Calculated properties

## Pm-3m BaMoO3(100) on I41/amd HfSiO4(110)
r²SCAN+rVV10 results
minimum interfacial distance: 2.09 angstrom
interface dipole Δ: -1.02 eV